Calculated properties

According to r2SCAN, BaO₆V₂ (P2₁/c, No. 14) has a hole eff. mass (c direction) of 1.4 m0 and a hole mass along the b-axis of 1.6 m0.
At the r2SCAN level, AlMnS₇Sm₃ (P6₃, No. 173) shows an electron density-of-states effective mass of 3.7 m0, a N_c at 300 K of 1.8e+20 cm⁻³, an energy of the next same-spin conduction band above the lowest conduction band of 0.01 eV, a hole effective mass of 2.4 m0, a hole DOS effective mass of 4.0 m0 and an effective density of states at the valence band edge at 300 K of 2e+20 cm⁻³.
According to r2SCAN+rVV10, PtSe₄Sn (P2/m, No. 10) has a bulk-to-shear modulus ratio of 1.66, a longitudinal elastic wave velocity (v_l) of 3.11 km/s, a transverse speed of sound of 1.80 km/s, an average sound velocity of 2.00 km/s, a Debye temperature of 207 K and a κ_L,min of 0.45 W/(m·K).
At the r2SCAN+U level, Ba₃Fe₂O₉Ti (P-3m1, No. 164) shows a density of states at the Fermi energy of 0.17 per eV per atom.